Simulation summary

1. 3C-silicon carbide (F-43m), Pd substitutional on Si: DD-RSH-CAM distance from the Pd atom to its nearest neighbour, C (charge +2) 2.01 Å, displacement of the Pd atom from the lattice site (charge +2) 0.01 Å, distance from the Pd atom to its nearest neighbour, C (charge +1) 2.02 Å, displacement of the Pd atom from the lattice site (charge +1) 0.03 Å, distance from the Pd atom to its nearest neighbour, C (charge 0) 2.01 Å, displacement of the Pd atom from the lattice site (charge 0) 0.00 Å
2. carbon (Fd-3m), Pd in an interstitial position: DFT (r2SCAN) distance from the Pd atom to its nearest neighbour, C (charge 0) 1.81 Å, distance from the Pd atom to its nearest neighbour, C (charge -1) 1.79 Å